Task: estimate the r2SCAN result for ZnIn2SnN4 (space group Pm, no. 6).
Answer: magnetic moment 0.0 μB/atom

Q: What does r2SCAN give for UFe4Al8 (space group I4/mmm, no. 139)?
A: The magnetic moment is 0.2 μB/atom.

Task: estimate the r2SCAN+rVV10 result for MnCoP8 (space group C2, no. 5).
Answer: magnetic moment 0.0 μB/atom

Task: estimate the r2SCAN+rVV10 result for Rb3VCl5 (space group P21/m).
Answer: magnetic moment 0.0 μB/atom

Task: estimate the r2SCAN+rVV10 result for VI2 (space group P2/m, no. 10).
Answer: magnetic moment 1.0 μB/atom

Q: What does HSE06 give for CoF3 (space group Cmmm, no. 65)?
A: The magnetic moment is 0.0 μB/atom.

Q: What does r2SCAN give for BiCuF6 (space group C2/m, no. 12)?
A: The magnetic moment is 0.0 μB/atom.

Task: estimate the r2SCAN result for PbHgO3 (space group R3c, no. 161).
Answer: magnetic moment 0.0 μB/atom

Q: What does optB86b-vdW give for TaTeSe (space group R3m, no. 160)?
A: The magnetic moment is 0.0 μB/atom.

Task: estimate the r2SCAN result for EuMgAlO4 (space group R3m, no. 160) (remark: the magnetic order is undecided).
Answer: magnetic moment 0.9 μB/atom

Task: estimate the r2SCAN+rVV10 result for CdMn2O8 (space group P-3m1).
Answer: magnetic moment 0.0 μB/atom

Q: What does r2SCAN give for Sr2MnWO6 (space group P21/c, no. 14)?
A: The magnetic moment is 0.0 μB/atom.

Q: What does r2SCAN give for KMnFeAs2 (space group Cccm, no. 66)?
A: The magnetic moment is 0.0 μB/atom.

Q: What does r2SCAN give for Li2FeCl4 (space group Imma, no. 74)?
A: The magnetic moment is 0.0 μB/atom.

Q: What does r2SCAN give for Cu2MnO4 (space group Cmmm, no. 65)?
A: The magnetic moment is 0.1 μB/atom.

Q: What does r2SCAN give for Na2Mn2MoN4 (space group I-42m, no. 121)?
A: The magnetic moment is 0.0 μB/atom.